Computed values

1. Ni-Au-Sn compound Ni2AuSn4 (space group R-3m): PBEsol + spin-orbit coupling plasma frequency 5.7 eV, rms Fermi velocity √⟨v_F²⟩ 0.78 ×10⁶ m/s, spin-summed density of states at the Fermi energy 0.40 per eV per atom, EPC constant λ 0.30, electron–phonon transport coupling constant λ_tr 0.30, energy below which phonons contribute 50% of the transport coupling constant λ_tr 13 meV
2. Y2AsS (space group R-3m): r²SCAN plasma frequency 5.0 eV, rms Fermi velocity √⟨v_F²⟩ 0.85 ×10⁶ m/s, spin-summed density of states at the Fermi energy 0.30 per eV per atom, EPC constant λ 0.31, electron–phonon transport coupling constant λ_tr 0.39, energy below which phonons contribute 50% of the transport coupling constant λ_tr 18 meV
3. hcp Co (space group P63/mmc): GGA-PBEsol spin-resolved plasma frequency (majority channel) 4.9 eV, N(E_F) for majority spin 0.16 per eV per atom, e–ph coupling parameter λ_maj of majority-spin electrons 0.067, transport EPC parameter in the majority spin channel 0.065, ω_p for minority-spin electrons 4.1 eV, minority-spin density of states at the Fermi level 0.67 per eV per atom
4. Pt2Te (platinum telluride) (space group P63/mmc): PBEsol + spin-orbit coupling plasma frequency along the a axis 5.2 eV, ħω_p,c 5.7 eV
5. HfZr2N (hafnium zirconium nitride) (space group Cmc21): r²SCAN plasma frequency along the a axis 3.2 eV, Drude plasma frequency along b 1.6 eV, ħω_p,c 2.5 eV
6. YRu4B4 (space group I41/acd): GGA-PBEsol plasma frequency along the a axis 2.4 eV, ħω_p,c 2.0 eV
7. FeB-type HfSi (space group Pnma): PBEsol + spin-orbit coupling plasma frequency along the a axis 2.4 eV, Drude plasma frequency along b 2.5 eV, ħω_p,c 2.3 eV
8. Mg3PtAu2 (space group P4/mmm): PBEsol + spin-orbit coupling plasma frequency 7.2 eV, rms Fermi velocity √⟨v_F²⟩ 1.03 ×10⁶ m/s, spin-summed density of states at the Fermi energy 0.31 per eV per atom, EPC constant λ 0.36, electron–phonon transport coupling constant λ_tr 0.41, energy below which phonons contribute 50% of the transport coupling constant λ_tr 6.9 meV
9. Ca-Ni-In compound CaNiIn2 (space group Cmcm): r²SCAN plasma frequency 4.6 eV, rms Fermi velocity √⟨v_F²⟩ 0.62 ×10⁶ m/s, spin-summed density of states at the Fermi energy 0.46 per eV per atom, EPC constant λ 0.28, electron–phonon transport coupling constant λ_tr 0.27, energy below which phonons contribute 50% of the transport coupling constant λ_tr 13 meV
10. Y-V-Ru compound Y2VRu3 (space group P63/mmc): r²SCAN plasma frequency 2.7 eV, rms Fermi velocity √⟨v_F²⟩ 0.29 ×10⁶ m/s, spin-summed density of states at the Fermi energy 0.58 per eV per atom, EPC constant λ 0.85, electron–phonon transport coupling constant λ_tr 0.69, energy below which phonons contribute 50% of the transport coupling constant λ_tr 13 meV
11. ordered W0.25Mo0.75 (space group P2/m): r²SCAN plasma frequency 8.1 eV, rms Fermi velocity √⟨v_F²⟩ 0.89 ×10⁶ m/s, spin-summed density of states at the Fermi energy 0.50 per eV per atom, EPC constant λ 0.37, electron–phonon transport coupling constant λ_tr 0.35, energy below which phonons contribute 50% of the transport coupling constant λ_tr 23 meV
12. TbRu3B2 (terbium ruthenium boride) (space group P6/mmm): r²SCAN plasma frequency 4.6 eV, rms Fermi velocity √⟨v_F²⟩ 0.43 ×10⁶ m/s, Allen–Dynes logarithmically averaged phonon energy 14 meV, root-mean-square phonon energy ħω_2 weighted by electron–phonon coupling 24 meV, λ⟨(ħω)²⟩ 390 meV², phonon energy at which the cumulative electron-phonon coupling λ(ω) reaches half its total 16 meV
13. Hf-V-Ni compound Hf2V3Ni (space group R-3m): r²SCAN plasma frequency 3.3 eV, rms Fermi velocity √⟨v_F²⟩ 0.26 ×10⁶ m/s, Allen–Dynes logarithmically averaged phonon energy 17 meV, root-mean-square phonon energy ħω_2 weighted by electron–phonon coupling 21 meV, λ⟨(ħω)²⟩ 300 meV², phonon energy at which the cumulative electron-phonon coupling λ(ω) reaches half its total 20 meV
14. Co-Rh compound CoRh3 (space group Pm-3m): GGA-PBEsol spin-resolved plasma frequency (majority channel) 4.9 eV, N(E_F) for majority spin 0.80 per eV per atom, e–ph coupling parameter λ_maj of majority-spin electrons 0.37, transport EPC parameter in the majority spin channel 0.46, ω_p for minority-spin electrons 5.5 eV, minority-spin density of states at the Fermi level 0.68 per eV per atom
15. Ta3B2 (space group P4/mbm): r²SCAN plasma frequency 4.8 eV, rms Fermi velocity √⟨v_F²⟩ 0.66 ×10⁶ m/s, Allen–Dynes logarithmically averaged phonon energy 27 meV, root-mean-square phonon energy ħω_2 weighted by electron–phonon coupling 37 meV, λ⟨(ħω)²⟩ 280 meV², phonon energy at which the cumulative electron-phonon coupling λ(ω) reaches half its total 23 meV
16. La-Ir-Cu compound La2Ir2Cu (space group Immm): r²SCAN plasma frequency 4.1 eV, rms Fermi velocity √⟨v_F²⟩ 0.49 ×10⁶ m/s, Allen–Dynes logarithmically averaged phonon energy 7.4 meV, root-mean-square phonon energy ħω_2 weighted by electron–phonon coupling 9.4 meV, λ⟨(ħω)²⟩ 57 meV², phonon energy at which the cumulative electron-phonon coupling λ(ω) reaches half its total 7.5 meV
17. Y-Cu-Au-Al compound Y2CuAuAl6 (space group P4mm): PBEsol + spin-orbit coupling plasma frequency 4.0 eV, rms Fermi velocity √⟨v_F²⟩ 0.66 ×10⁶ m/s, spin-summed density of states at the Fermi energy 0.26 per eV per atom, EPC constant λ 0.25, electron–phonon transport coupling constant λ_tr 0.25, energy below which phonons contribute 50% of the transport coupling constant λ_tr 14 meV
18. CaMnSb2 (calcium manganese antimonide) (space group P4/nmm): GGA-PBEsol ħω_p for each spin channel 3.0 eV, density of states at the Fermi level per spin 0.10 per eV per atom, λ_ep in each spin channel 0.33, electron–phonon transport coupling constant λ_tr for carriers of either spin 0.57
19. Zr4CuP (space group P4/mcc): r²SCAN plasma frequency 3.1 eV, rms Fermi velocity √⟨v_F²⟩ 0.32 ×10⁶ m/s, spin-summed density of states at the Fermi energy 0.68 per eV per atom, EPC constant λ 0.45, electron–phonon transport coupling constant λ_tr 0.49, energy below which phonons contribute 50% of the transport coupling constant λ_tr 17 meV
20. B2 AlNi (space group Pm-3m): r²SCAN plasma frequency 7.3 eV, rms Fermi velocity √⟨v_F²⟩ 0.78 ×10⁶ m/s, Allen–Dynes logarithmically averaged phonon energy 20 meV, root-mean-square phonon energy ħω_2 weighted by electron–phonon coupling 24 meV, λ⟨(ħω)²⟩ 160 meV², phonon energy at which the cumulative electron-phonon coupling λ(ω) reaches half its total 19 meV
21. ZrTaC2 (zirconium tantalum carbide) (space group R-3m): PBEsol + spin-orbit coupling plasma frequency 6.0 eV, rms Fermi velocity √⟨v_F²⟩ 0.76 ×10⁶ m/s, Allen–Dynes logarithmically averaged phonon energy 33 meV, root-mean-square phonon energy ħω_2 weighted by electron–phonon coupling 48 meV, λ⟨(ħω)²⟩ 1200 meV², phonon energy at which the cumulative electron-phonon coupling λ(ω) reaches half its total 27 meV
22. Sc-Mg-Al compound Sc3Mg4Al (space group Immm): r²SCAN plasma frequency 3.3 eV, rms Fermi velocity √⟨v_F²⟩ 0.37 ×10⁶ m/s, Allen–Dynes logarithmically averaged phonon energy 18 meV, root-mean-square phonon energy ħω_2 weighted by electron–phonon coupling 22 meV, λ⟨(ħω)²⟩ 120 meV², phonon energy at which the cumulative electron-phonon coupling λ(ω) reaches half its total 18 meV
23. Ti-Cr compound TiCr2 (space group Fd-3m): r²SCAN plasma frequency 4.2 eV, rms Fermi velocity √⟨v_F²⟩ 0.44 ×10⁶ m/s, spin-summed density of states at the Fermi energy 0.46 per eV per atom, EPC constant λ 0.24, electron–phonon transport coupling constant λ_tr 0.24, energy below which phonons contribute 50% of the transport coupling constant λ_tr 31 meV
24. Hf2ZrN2 (hafnium zirconium nitride) (space group R-3m): PBEsol + spin-orbit coupling plasma frequency 2.9 eV, rms Fermi velocity √⟨v_F²⟩ 0.39 ×10⁶ m/s, spin-summed density of states at the Fermi energy 0.31 per eV per atom, EPC constant λ 0.35, electron–phonon transport coupling constant λ_tr 0.38, energy below which phonons contribute 50% of the transport coupling constant λ_tr 20 meV
25. Eu-Tl compound EuTl2 (space group P63/mmc): GGA-PBEsol ħω_p for each spin channel 1.3 eV, density of states at the Fermi level per spin 0.15 per eV per atom, λ_ep in each spin channel 0.15, electron–phonon transport coupling constant λ_tr for carriers of either spin 0.17
26. La-Al compound LaAl (space group Cmcm): r²SCAN plasma frequency along the a axis 1.9 eV, Drude plasma frequency along b 2.5 eV, ħω_p,c 3.0 eV
27. TiAl3-type Pd3Ta: r²SCAN plasma frequency 4.6 eV, rms Fermi velocity √⟨v_F²⟩ 0.61 ×10⁶ m/s, spin-summed density of states at the Fermi energy 0.33 per eV per atom, EPC constant λ 0.18, electron–phonon transport coupling constant λ_tr 0.18, energy below which phonons contribute 50% of the transport coupling constant λ_tr 15 meV
28. HfTi2O (space group Cmmm): PBEsol + spin-orbit coupling plasma frequency 3.6 eV, rms Fermi velocity √⟨v_F²⟩ 0.39 ×10⁶ m/s, Allen–Dynes logarithmically averaged phonon energy 24 meV, root-mean-square phonon energy ħω_2 weighted by electron–phonon coupling 30 meV, λ⟨(ħω)²⟩ 220 meV², phonon energy at which the cumulative electron-phonon coupling λ(ω) reaches half its total 26 meV
29. CaPtSi3 (calcium platinum silicide) (space group I4mm): r²SCAN plasma frequency along the a axis 5.1 eV, ħω_p,c 4.3 eV
30. SnNbS2 (space group P63/mmc): PBEsol + spin-orbit coupling plasma frequency along the a axis 4.8 eV, ħω_p,c 2.1 eV
31. Sc-Mg-Rh-Al compound ScMgRh4Al2 (space group P4/mmm): r²SCAN plasma frequency along the a axis 4.2 eV, ħω_p,c 4.5 eV
32. Ti3P-type Ta3Si: GGA-PBEsol plasma frequency 1.7 eV, rms Fermi velocity √⟨v_F²⟩ 0.18 ×10⁶ m/s, spin-summed density of states at the Fermi energy 0.55 per eV per atom, EPC constant λ 0.35, electron–phonon transport coupling constant λ_tr 0.37, energy below which phonons contribute 50% of the transport coupling constant λ_tr 14 meV